Computed values

| Compound | Symmetry | Case | Theory | Result |
|---|---|---|---|---|
| Ni4CuZn3 | P4/mmm | - | DFT-r2SCAN | volume per atom 11 Å³ per atom |
| monoclinic FeBaLiSe3 | C2/m, no. 12 | - | DFT-HSE06 | heat of formation -1.3 eV per atom |
| scheelite-type sodium perrhenate | - | gap: G0W0, wavelength: 589, thickness: 500 | r²SCAN with independent particles and G0W0's gap, at long wavelengths | n(0) (IPA) 1.85; independent-particle birefringence Δn in the long-wavelength limit 0.008 |
| triclinic potassium hydrogen selenite (KHSeO3) | P-1, no. 2 | - | r²SCAN+rVV10 | volume per atom 14 Å³ per atom |